DFT results

According to DFT (PBEsol), orthorhombic W2MoSi6 [C222] ((001)-plane biaxial strain: +2%, cell clamped out of plane) has an E_strain of 16.35 meV/atom and an average in-plane stress (tensile positive) of 9.418 GPa. At the PET-MAD-S 1.6 (machine-learned potential) level, orthorhombic Ag2CdTl [Pmm2] (uniaxial [100] strain of -3%) shows an E_strain of 2.668 meV/atom and a stress along the uniaxial loading direction (positive for tension) of -1.483 GPa. At the DFT (PBE) level, Bi2O2Se [I4/mmm] (-1.5% uniaxial strain along [001]) shows an E_strain of 1.548 meV/atom and a stress along the uniaxial loading direction (positive for tension) of -1.528 GPa. At the DFT (PBEsol) level, cubic KNbO3 [Pm-3m] (+3% (001) biaxial strain) shows an E_strain of 29.19 meV/atom and an average in-plane stress (tensile positive) of 11.75 GPa. According to PET-OMAD-S (machine-learned potential), NiAs-type MoN [P63/mmc] (uniaxial [1-100] strain of -1%) has an E_strain of 1.194 meV/atom and a stress along the uniaxial loading direction (positive for tension) of -3.934 GPa. At the GFN1-xTB (tight binding) level, Ga3PAs2 [P3m1] (+3.38% shear strain between [1-100] and [0001]) shows an E_strain of 2.356 meV/atom and a shear stress of 0.976 GPa. According to PET-MAD-S 1.6 (machine-learned potential), monoclinic In2GaAs3 [Cc] (under +3% shear between [001] and [010]) has an E_strain of 2.553 meV/atom and a shear stress of 1.011 GPa. At the DFT (PBEsol) level, a two-dimensional structure of ordered InSe0.5S0.5 (strained +2.4% along both in-plane axes) shows an E_strain of 7.343 meV/atom and an average in-plane stress (tensile positive) of 1.660 N/m.